Simulation summary

1. Au₂CaSi₂ (space group I4/mmm): r²SCAN near-Fermi-level density of states (DOS, window half-width ≈ 0.2 eV) 0.259 states/eV per atom
2. CoNi₂Pd (space group I4̄m2), (100) facet, film 3.6 angstroms in thickness: HISS (remark: doubtful: the cells may be in different spin or electronic states, so their differences needn't come from the stated change) near-Fermi-level density of states (DOS, window half-width ≈ 0.2 eV) 0.284 states/eV per atom, spin polarization around the Fermi energy -14.73 %, maximum local spin moment 2.022 μ_B
3. AgPS (space group Pnma), (100) facet, film 17.7 angstroms in thickness: PBEsol near-Fermi-level density of states (DOS, window half-width ≈ 0.2 eV) 0.061 states/eV per atom
4. CaIn₂Ni, (001) slab, ~8 Å thick, outermost In replaced by Sn: LDA near-Fermi-level density of states (DOS, window half-width ≈ 0.2 eV) 0.695 states/eV per atom
5. Au₂Ni₄Sn₇ (space group C2/m), (100) facet, film 19.7 angstroms in thickness: r²SCAN near-Fermi-level density of states (DOS, window half-width ≈ 0.2 eV) 0.423 states/eV per atom
6. PTeY₂ (space group P6₃/mmc), (112̄0) facet, film 10.1 angstroms in thickness: LDA near-Fermi-level density of states (DOS, window half-width ≈ 0.2 eV) 0.333 states/eV per atom
7. Al₄CaNi₂Sc (space group Amm2), (010) facet, film 8.0 angstroms in thickness: HSE06 near-Fermi-level density of states (DOS, window half-width ≈ 0.2 eV) 0.480 states/eV per atom
8. HfRhCuZn (space group F-43m), (110) surface, 8.7 Å film: r²SCAN near-Fermi-level density of states (DOS, window half-width ≈ 0.2 eV) 0.474 states/eV per atom
9. PtSbSe (space group Pmn21), (010) surface, 15.5 Å film: HSEsol near-Fermi-level density of states (DOS, window half-width ≈ 0.2 eV) 0.377 states/eV per atom
10. Se₄V₅ (space group I4/m): r²SCAN near-Fermi-level density of states (DOS, window half-width ≈ 0.2 eV) 0.702 states/eV per atom
11. Hf5Te4 (space group I4/m), (101) surface, 14.1 Å film: r²SCAN+D3(BJ) near-Fermi-level density of states (DOS, window half-width ≈ 0.2 eV) 0.595 states/eV per atom
12. Cs₂FeH₆Na (space group P3̄m1), (112̄0) facet, film 6.2 angstroms in thickness: PBEsol near-Fermi-level density of states (DOS, window half-width ≈ 0.2 eV) 0.602 states/eV per atom, spin polarization around the Fermi energy -100 %, maximum local spin moment 0.877 μ_B
13. CGeTi₃ (space group Cmcm), (110) facet, film 9.1 angstroms in thickness: HSEsol near-Fermi-level density of states (DOS, window half-width ≈ 0.2 eV) 0.532 states/eV per atom
14. FeTaTi₂ (space group P4/mmm), (110) facet, film 10.5 angstroms in thickness: PBEsol near-Fermi-level density of states (DOS, window half-width ≈ 0.2 eV) 0.967 states/eV per atom
15. PdSnSe4 (space group P2/m): r²SCAN+rVV10 near-Fermi-level density of states (DOS, window half-width ≈ 0.2 eV) 0.129 states/eV per atom
16. U2Co2In (space group P4/mbm), (100) surface, 3.7 Å film: HSE06 near-Fermi-level density of states (DOS, window half-width ≈ 0.2 eV) 0.855 states/eV per atom
17. CaGe₄In₂Ir₄, (001) slab, film thickness ~13 Å, plane indexed on the ordered lattice, Sn replacing the outermost Ge atoms: PBEsol near-Fermi-level density of states (DOS, window half-width ≈ 0.2 eV) 0.416 states/eV per atom
18. AgPd₈, (100) slab, ≈8-Å-thick layer, film plane {110} in the underlying cubic frame, outermost Pd exchanged for Pt: LDA near-Fermi-level density of states (DOS, window half-width ≈ 0.2 eV) 2.002 states/eV per atom
19. TaCo (space group P63/mmc), (10-10) surface, 8.6 Å film: HSE06 near-Fermi-level density of states (DOS, window half-width ≈ 0.2 eV) 0.700 states/eV per atom
20. In₆Mg₂Sr (space group Immm): HSE06 near-Fermi-level density of states (DOS, window half-width ≈ 0.2 eV) 0.299 states/eV per atom
21. Rh3Pt (space group I4/mmm), (100) surface, 9.5 Å film: LDA near-Fermi-level density of states (DOS, window half-width ≈ 0.2 eV) 1.791 states/eV per atom
22. LaRh₂Zn₅ (space group Immm): HSEsol near-Fermi-level density of states (DOS, window half-width ≈ 0.2 eV) 0.365 states/eV per atom
23. Sc4SbTe3 (space group I4/mmm), (100) surface, 5.8 Å film: HISS (remark: doubtful) near-Fermi-level density of states (DOS, window half-width ≈ 0.2 eV) 0.538 states/eV per atom
24. Co₃Ga₂Ge₂ (space group Immm), (100) facet, film 3.9 angstroms in thickness: HSE06 near-Fermi-level density of states (DOS, window half-width ≈ 0.2 eV) 0.399 states/eV per atom